Calculated properties

r2SCAN on HSE06 geometries predicts that manganese at the gallium position (Mn_Ga) in ZnGaInO4 (P2/m) (Ga and Zn ordered in rows, charge +1, spin 3/2, about Cs symmetry, nucleus: In with 6 O at 2.15 to 2.33 Å, 3.65 Å from the atom with the most spin) (remark: the isotropic part lacks core polarization) has an isotropic ¹¹⁵In hyperfine coupling a of 9.50 MHz and an axial ¹¹⁵In hyperfine coupling b (A∥ = a + 2b) of 1.05 MHz.
RPBE predicts that Si (Fd-3m) (compressed along the [111] axis, cell otherwise free to relax) has a true compressive stress (at 0.8% compressive strain) of 1.40 GPa, a true compressive stress (at 2% compressive strain) of 3.52 GPa, a true compressive stress (at 4% compressive strain) of 7.13 GPa, a true compressive stress (at 6% compressive strain) of 10.8 GPa, a true compressive stress (at 8% compressive strain) of 14.3 GPa and a true compressive stress (at 10% compressive strain) of 17.4 GPa.
LAK + Boltzmann transport with a constant relaxation time predicts that Pt2YB (P6_222) (relaxed using the r2SCAN functional) (remark: the same calculation in r2SCAN missed its lab check on Hall coefficients for a constant mean free path; the mean Hall coefficient's sign depends on the scattering that is assumed) has an ordinary weak-field Hall coefficient at 295 K (negative if electron-like) (field along a) of -33.9 ×10⁻¹⁰ m³/C, an ordinary weak-field Hall coefficient at 295 K (negative if electron-like) (field along c) of -49.1 ×10⁻¹⁰ m³/C and an ordinary weak-field Hall coefficient at 295 K (negative if electron-like) (averaged over directions) of -39.0 ×10⁻¹⁰ m³/C.
HSE06 on r2SCAN geometries gives an In atom (bonded to 6 O; 2.46 Å from the defect) at interstitial H (charge -1; as a hydroxyl; nearest metals In at 2.3 Å, Zn at 2.4 Å, In at 2.5 Å, Zn at 2.5 Å and In at 2.7 Å) in amorphous indium gallium zinc oxide with an atomic ratio of In:Ga:Zn = 4:1:1 (remark: such values missed their lab check, which had only other elements; a learned potential made the glass; it may ionize in a larger cell; metals trap two of the electrons, and in HSE06 such forms are almost never as stable as charge +1) a quadrupole coupling C_Q of ¹¹⁵In of 275 MHz.
transition-state theory on optB88-vdW//r2SCAN+rVV10 gives the reaction WCl5 → WCl4* + Cl* on TiN (100), bare (at a gas pressure of 10 Pa, in a 1.16 nm² simulation cell) (remark: r2SCAN+rVV10 missed its lab check on sticking probabilities; the product can fall back, so it assumes a further step that takes 1 s) a log10 of the net rate per site in s⁻¹, ignoring competing reactions (150 °C) of 1.6, a log10 of the net rate per site in s⁻¹, ignoring competing reactions (250 °C) of 1.4, a log10 of the net rate per site in s⁻¹, ignoring competing reactions (350 °C) of 1.2 and a log10 of the net rate per site in s⁻¹, ignoring competing reactions (450 °C) of 1.1.
PBE0-D3(BJ) on r2SCAN+rVV10 geometries gives one H2 molecule in organosilicate glass (SiCOH) with one methyl group to three Si (modelled as Si30C10O55H30) (at one cell's lowest site, centred 2.97 Å from the nearest atom of the undisturbed glass, closest contact H to O 2.78 Å) (remark: not checked against measurements; the glass is a bond-switching model) a solution energy (from the free gas, negative if bound) of -0.13 eV.
LC-ωPBE-D3(BJ)/SMD//B3LYP-D4 predicts that the H3O⁺-promoted hydrolysis of the Si–N bond of the Si3N4 model cluster Si(NH2)(OH)2-NHSiH3 in water (with 3 extra explicit water molecules and 1 M etchant, via an associative route) (remark: this method missed its lab check; in ωB97M-V/SMD it lies below a neighboring minimum, so is no barrier from that side) has a Gibbs energy of the second transition state relative to the separated reactants (H transfer, 25 °C) of -8.5 kJ/mol.
PBEsol predicts that HfO2:Ce (6.25 cat%) in the monoclinic P21/c phase (epitaxially strained to the (001) plane of the polar phase at -2% biaxial strain, in its own lowest-energy orientation, single Hf30Ce2O64 SQS) (remark: not checked against measurements) has an energy relative to the polar Pca21 film of -33.7 meV per formula unit.
r2SCAN gives H migration by the interstitial mechanism in monoclinic ZrO2 (P21/c) (path: the lowest for long-range travel within one plane, charge +1) (remark: a rival form or path lies close; not checked against measurements) a migration volume (positive if pressure raises the barrier) of 1.6 Å³, a slope of the migration barrier with tensile biaxial strain in the (001) plane of -1 meV/% and a slope of the migration barrier with tensile strain under uniaxial stress along [100] of 0 meV/%.
transition-state theory on ωB97M-V//r2SCAN+rVV10 predicts that the reaction [C2H3O2]* + Ru(chd)(CO)3 → [C2H3O2]Ru(chd)(CO)2* + CO (Ru(chd)(CO)3 = tricarbonyl(1,3-cyclohexadiene)ruthenium) at a full inhibitor layer of acetic acid (bound by AcOH + NH2* → C2H3O2* + NH3; 4.3 per nm²), less one molecule per cell, on amorphous Si3N4 with 4.3 NH2 and 4.3 NH per nm² (1.16 nm² cell, gas at 10 Pa) (remark: not checked against measurements; from a constrained structure, not a true saddle; its edge-sharing tetrahedra may be unusually reactive; one patch of a glass that a learned potential made; the separated products may be too high; the slab has a lower form; with estimated vibrations) has a log10 of the net rate per site in s⁻¹, ignoring competing reactions (150 °C) of -14.2, a log10 of the net rate per site in s⁻¹, ignoring competing reactions (250 °C) of -11.6 and a log10 of the net rate per site in s⁻¹, ignoring competing reactions (350 °C) of -9.8.
PBE0-D3(BJ) on r2SCAN+rVV10 geometries gives the reaction Si-O + H2O → Si-OH + H-O of one molecule with one Si-O bond in non-crystalline SiO2 (mean value for 3 representative bonds) (remark: barely checked against measurements; a learned potential made the glass; probably about 0.2 eV too low, to judge by coupled cluster on molecules) a transition-state energy (relative to the free gas and the empty glass) of 1.33 eV and an activation barrier (from the molecule's lowest state beside the bond) of 1.67 eV.
HSE06 on r2SCAN+rVV10 geometries predicts that a slab model of the orthorhombic Pbcn HfO2 (001) surface (free-standing, 6 cation layers) (top and bottom surfaces each with 2 H2O added per 28 Å², Miller indices of the 4.9 × 5.7 × 5.2 Å cell) (remark: not checked against measurements; sensitive to the arrangement of H) has a magnitude of the difference between its faces' vacuum levels of 0.00 eV and a change in ionisation energy from the bare film (from the bulk band edge, mean of both faces) of -0.52 eV.
r2SCAN gives Co on Sc's site in L12 Al3Sc (Pm-3m) (remark: not checked against measurements) a relaxation volume of -7.0 Å³, a local moment on the solute of 0.5 μB, a change in the total moment from the defect of 0.4 μB, a slope of the formation energy with tensile biaxial strain in the (001) plane (minimum over orientations) of 39 meV/%, a slope of the formation energy with tensile biaxial strain in the (001) plane (maximum over orientations) of 119 meV/% and a slope of the formation energy with tensile strain under uniaxial stress along [100] (minimum over orientations) of -17 meV/%.
r2SCAN+rVV10 gives Y/Mo co-substituted Pca2₁ ZrO2 (Y on 12.5% of cation sites, Mo on 6.25% of cation sites) (at zero stress, one Zr26Y4Mo2O64 SQS realization, spatially uniform switching, roles of polar and spacer layers exchanged) (remark: this method missed its lab check; real films switch at far lower fields) an intrinsic coercive field from the path's steepest slope (forward) of 7.0 MV/cm and an intrinsic coercive field from the path's steepest slope (backward) of 7.4 MV/cm.
PBEsol predicts that Al_ad on La-terminated C15-Al2La(331) (ideal surface with the energetically preferred termination) (remark: not checked against measurements; this ideal face wouldn't be stable in equilibrium) has an effective formation energy (against the bulk, stoichiometric crystal at 300 °C) of -0.20 eV.
B2GP-PLYP-D3(BJ)//ωB97X-D3(BJ) predicts that S2F2(g) dissociating to SF(g) + SF(g) (parent molecule: disulfur difluoride) (remark: not checked against measurements) has a bond dissociation energy at 0 K of 3.20 eV.
harmonic transition-state theory on rev-vdW-DF2 gives breakdown of Rh(CH2CHCH2)2(CH2CHCH) already adsorbed on rhodium (111) into Rh(CH2CHCH2)2* and CH2CHCH* (remark: this method missed its lab check on barriers; the saddle has no imaginary mode on a rigid slab) a log10 of the forward rate constant in s⁻¹ (200 °C) of 11.5, a log10 of the forward rate constant in s⁻¹ (300 °C) of 11.8, a log10 of the forward rate constant in s⁻¹ (400 °C) of 12.0 and a log10 of the backward rate constant in s⁻¹ (300 °C, per site at unit coverages) of 10.1.
r2SCAN + Boltzmann transport with a constant relaxation time predicts that Sn5Na (P-42_1m) (relaxed using the r2SCAN functional) (remark: this method missed its lab check on Hall coefficients for a constant mean free path; so anisotropic that a polycrystal's value can lie far from the mean) has an ordinary weak-field Hall coefficient at 295 K (negative if electron-like) (field along a) of -7.65 ×10⁻¹⁰ m³/C, an ordinary weak-field Hall coefficient at 295 K (negative if electron-like) (field along c) of -0.208 ×10⁻¹⁰ m³/C and an ordinary weak-field Hall coefficient at 295 K (negative if electron-like) (averaged over directions) of -5.17 ×10⁻¹⁰ m³/C.
HSE06 on r2SCAN geometries predicts that a Ga atom (bonded to 4 O; 3.64 Å from the defect) at an O vacancy holding two H (charge 0; as two H on metals; the missing O was bonded to 4 Zn; nearest metals Zn at 1.9 Å, Zn at 2.0 Å, Zn at 2.1 Å, Zn at 2.1 Å and Zn at 3.7 Å) in amorphous In-Ga-Zn oxide (In:Ga:Zn = 1:1:4) (remark: such values missed their lab check; a learned potential made the glass; includes a lasting rearrangement of the glass) has a quadrupole coupling C_Q of ⁷¹Ga of 22.9 MHz.
HISS predicts that a threefold-coordinated Si with a dangling bond and three Si neighbours near the interface of SiO2 with Si0.75Ge0.25(001) pseudomorphically strained to Si (0.8 Å into the Si0.75Ge0.25 from interface 2, total charge 0, reaction: Si• + H2 → Si-H + H) (remark: one path at one site in one model; the released atom ends up bonded, not free; an end point may not be fully relaxed; the same calculation in HSE06 missed its lab check) has a forward barrier of 1.18 eV.
transition-state theory on r2SCAN+rVV10 gives the reaction Hf(NMe2)4 → C8H23HfN4* + H* (by C-H scission; Hf(NMe2)4 = tetrakis(dimethylamido)hafnium) at a full inhibitor layer of butanal (bound by butanal → C4H7O* + H*; 3.8 per nm²) on pristine C54-TiSi2(001) (at a gas pressure of 10 Pa, in a 1.57 nm² simulation cell) (remark: not checked against measurements; an unconfirmed saddle; the inhibitors move aside, over an unknown barrier; the slab has a lower form; with estimated vibrations) a Arrhenius activation energy of the reaction from the adsorbed state (250 °C) of 1.02 eV, a log10 of the prefactor of the reaction from the adsorbed state in s⁻¹ (250 °C) of 8.1, a log10 of the rate constant of the reaction from the adsorbed state in s⁻¹ (250 °C) of -1.7 and a log10 of the reaction probability per collision (250 °C) of -12.4.
ωB97M(2)//PBE0-D3(BJ) gives the gas-phase reaction InH2(NCO) → InH + HNCO (remark: not checked against measurements) a reaction enthalpy at 298 K of 80.6 kJ/mol.
r2SCAN+rVV10//rev-vdW-DF2 gives an adlayer of CN on Si-terminated HfSi(210) (axes b < c < a) (1.07 nm² cell) (remark: not checked against measurements; at best metastable in rev-vdW-DF2) a mean formation energy per adsorbate (7.5 per nm², against CH4(g), NH3(g) and H2(g)) of 2.74 eV.
rev-vdW-DF2//r2SCAN+rVV10 gives tetrakis(dimethylamido)hafnium adsorbed on a full inhibitor layer of 2,2,6,6-tetramethyl-3,5-heptanedione (enol) (bound by Hthd → C11H19O2* + ½ H2; 1.9 per nm²) on bare (0001) face of ruthenium (1.57 nm² of surface per supercell) (remark: not checked against measurements) a molecular adsorption energy (negative if bound) of -0.56 eV.